Computed values

tetragonal Y2CuAgC [P4/mmm] was studied in HSE06, where its lowest zone-center optical phonon frequency (negative if imaginary) equals 65.92 cm⁻¹.

rhombohedral PdHgF6 [R-3] (on the lattice of NiHgF6) was studied in GW (G0W0 from r²SCAN), where its calculated lowest direct bandgap equals 4.215 eV.

monoclinic CaGe4O9 [C2] (+1% biaxial strain in the (010) plane) was studied in LDA, where its strain-induced change in total energy equals 1.669 meV atom⁻¹ and its average of the two in-plane principal stresses (tension taken as positive) equals 2.265 GPa.

tetragonal VIn2F4 [I4/mmm] was studied in PBEsol, where its volume equals 17.1 Å³/atom.